First-principles data

Calculations on an O atom (bonded to 1 In, 1 Ga and 2 Zn; 2.62 Å from the defect) at an O vacancy holding one H (charge -1; as H on metal; the missing O was bonded to 1 In, 1 Ga and 2 Zn; nearest metals Ga at 1.8 Å, Zn at 1.8 Å, In at 2.4 Å, Zn at 2.4 Å and Ga at 2.6 Å) in amorphous InGaZnO_x (In/Ga/Zn molar ratio 3/2/1) with r2SCAN (remark: not checked against measurements; a learned potential made the glass; it may ionize in a larger cell; metals trap two of the electrons, and in HSE06 such forms are almost never as stable as charge +1; without the cell's charged background, about 0.2 eV higher per unit of positive charge; with the core hole its sign may differ) yield an initial-state contribution to the O 1s binding energy shift from the average over O atoms in the defect-free film of -0.58 eV and an O 1s binding energy shift in the initial-state approximation, relative to the same atom without the defect of -0.02 eV.

With r2SCAN, we obtain for an O atom (bonded to 2 In and 2 Ga; 2.78 Å from the defect) at interstitial H (charge -1; as H on metal; nearest metals Ga at 1.7 Å, In at 1.9 Å, Ga at 2.9 Å, Ga at 3.0 Å and In at 3.5 Å) in amorphous In-Ga oxide (In:Ga = 1:1) (remark: not checked against measurements; a learned potential made the glass; usually not the lowest form at this charge; without the cell's charged background, about 0.2 eV higher per unit of positive charge; with the core hole its sign may differ) an initial-state contribution to the O 1s binding energy shift from the average over O atoms in the defect-free film of -0.14 eV and an O 1s binding energy shift in the initial-state approximation, relative to the same atom without the defect of -0.17 eV.

Calculations on an O atom (bonded to 1 In and 2 Ga; 2.70 Å from the defect) at an O vacancy holding two H (charge +2; as one H on metal and a hydroxyl; the missing O was bonded to 3 Ga and 1 Zn; nearest metals Ga at 1.8 Å, Ga at 2.0 Å, Ga at 2.4 Å, Zn at 2.7 Å and Ga at 3.5 Å) in amorphous InGaZnO_x (In/Ga/Zn molar ratio 1/4/1) with r2SCAN (remark: not checked against measurements; a learned potential made the glass; without the cell's charged background, about 0.2 eV higher per unit of positive charge; with the core hole its sign may differ) yield an initial-state contribution to the O 1s binding energy shift from the average over O atoms in the defect-free film of 0.17 eV and an O 1s binding energy shift in the initial-state approximation, relative to the same atom without the defect of 0.28 eV.

With r2SCAN, we obtain for an O atom (neighbours Ga at 1.87 Å (which has 4 O), Ga at 1.87 Å (4 O), Ga at 1.92 Å (4 O)) in amorphous In-Ga-Zn oxide (In:Ga:Zn = 2:3:1) (defect-free, quenched sample 8) (remark: not checked against measurements; a learned potential made the glass) an initial-state contribution to the O 1s binding energy shift from the average over O atoms in the defect-free film of 0.55 eV.

With r2SCAN, we obtain for an O atom (bonded to 2 Ga and 2 Zn; 3.01 Å from the defect) at an O vacancy (charge 0; the missing O was bonded to 2 Ga and 1 Zn; nearest metals Ga at 1.5 Å, Ga at 1.6 Å, Zn at 1.9 Å, Ga at 3.5 Å and Zn at 3.5 Å) in amorphous InGaZnO_x (In/Ga/Zn molar ratio 1/3/2) (remark: not checked against measurements; a learned potential made the glass; with the core hole its sign may differ) an initial-state contribution to the O 1s binding energy shift from the average over O atoms in the defect-free film of 0.83 eV and an O 1s binding energy shift in the initial-state approximation, relative to the same atom without the defect of 0.20 eV.

Calculations on an O atom (bonded to 1 In and 2 Zn; to 2 In and 2 Zn without the defect; 3.12 Å from the defect) at an O vacancy holding one H (charge +1; as H on metal; the missing O was bonded to 1 In and 2 Zn; nearest metals Zn at 1.8 Å, Zn at 1.9 Å, In at 2.4 Å, In at 3.4 Å and Zn at 3.5 Å) in amorphous In-Zn oxide (In:Zn = 1:1) with r2SCAN (remark: not checked against measurements; a learned potential made the glass; without the cell's charged background, about 0.2 eV higher per unit of positive charge; with the core hole its sign may differ) yield an initial-state contribution to the O 1s binding energy shift from the average over O atoms in the defect-free film of -0.04 eV and an O 1s binding energy shift in the initial-state approximation, relative to the same atom without the defect of -0.10 eV.

With r2SCAN, we obtain for an O atom (of a hydroxyl; neighbours Zn at 2.02 Å (which has 5 O), In at 2.33 Å (5 O), In at 2.33 Å (5 O); H at 0.991 Å; 0.99 Å from the defect) at interstitial H (charge -1; as a hydroxyl; nearest metals Zn at 2.5 Å, In at 2.7 Å, In at 2.8 Å, In at 3.0 Å and Zn at 3.1 Å) in amorphous InGaZnO_x (In/Ga/Zn molar ratio 2/1/2) (remark: not checked against measurements; a learned potential made the glass; metals trap two of the electrons, and in HSE06 such forms are almost never as stable as charge +1; includes a lasting rearrangement of the glass; without the cell's charged background, about 0.2 eV higher per unit of positive charge; with the core hole its sign may differ) an initial-state contribution to the O 1s binding energy shift from the average over O atoms in the defect-free film of 0.14 eV and an O 1s binding energy shift in the initial-state approximation, relative to the same atom without the defect of 0.10 eV.

With r2SCAN, we obtain for an O atom (bonded to 2 In and 2 Zn; 3.26 Å from the defect) at an O vacancy holding one H (charge -1; as H on metal; the missing O was bonded to 1 In and 3 Zn; nearest metals Zn at 1.7 Å, Zn at 1.9 Å, Zn at 2.0 Å, In at 2.4 Å and Zn at 3.6 Å) in amorphous In-Ga-Zn oxide (In:Ga:Zn = 1:1:4) (remark: not checked against measurements; a learned potential made the glass; it may ionize in a larger cell; metals trap two of the electrons, and in HSE06 such forms are almost never as stable as charge +1; includes a lasting rearrangement of the glass; without the cell's charged background, about 0.2 eV higher per unit of positive charge; with the core hole its sign may differ) an initial-state contribution to the O 1s binding energy shift from the average over O atoms in the defect-free film of -0.21 eV and an O 1s binding energy shift in the initial-state approximation, relative to the same atom without the defect of -0.07 eV.